SnGe (space group #156) | WC | bulk modulus 51 GPa
zinc tin nitride (space group #187) | PET-OMAD-S (machine-learned potential) (remark: doubtful: it includes the strain energy of another functional's geometry) | energy of formation 0.70 eV/atom
quartz (silica) (space group #154) | LDA (remark: doubtful: it includes the strain energy of another functional's geometry) | energy relative to the Imma structure -77.96 meV/atom
Al₂InGaO₆ (space group #146), ε_biax = -1% in the (0001) plane | PBE | hole mass (harmonic mean over directions) 1.701 m_e | energy relative to the unstrained cell 3.139 meV/atom | mean in-plane stress, positive in tension -4.753 GPa
KFeTe₂ (space group #15), +3% equibiaxial strain in (010), other strain components zero | PBEsol | net moment 0.00 μB/atom
AgFe4V3O12 (space group C2/m) | r²SCAN | net moment 0.10 μB/atom
Li3AgCr2F12 (space group P-3) | PBE+U | energy of formation -2.74 eV/atom
cubic boron nitride, ε_biax = -2% in the (001) plane | PBE | energy relative to the unstrained cell 13.90 meV/atom | mean in-plane stress, positive in tension -18.85 GPa